{"compound": "Cs2SrSnGeSe4", "space_group": "Cm", "method": "AM05", "mean electron mass [m_e]": 0.39}
{"compound": "Ca3Sc3Ge2TaO14", "space_group": "P321", "system": "on the lattice of Ca3Sc3Si2TaO14", "method": "PBEsol", "mean electron mass [m_e]": 0.57}
{"compound": "RaPbCl6 (radium lead chloride)", "space_group": "R-3", "system": "on the lattice of RaSnCl6", "method": "MS1", "remark": "doubtful", "mean electron mass [m_e]": 0.74}
{"compound": "SrMg2Te3 (strontium magnesium telluride)", "space_group": "P-3m1", "method": "PBEsol", "mean electron mass [m_e]": 0.27}